Computed values

Calculations on La<sub>4</sub>GePS<sub>2</sub> in #10 with r2SCAN+rVV10 yield a resistivity times mean free path along worst axis of 30.3 ×10⁻¹⁶ Ω m².